Compound; System; Theory; Remark; Electric quadrupole coupling constant C_Q of the O-17 nucleus [MHz]; Asymmetry parameter η of the electric field gradient tensor
InGaZnO4 in the amorphous state; O atom (bonded to 2 In and 2 Ga at 1.96 to 2.34 Å), quenched, defect-free, sample ID 5; r2SCAN; "such values missed their lab check; a learned potential made the glass"; 2.73; 0.48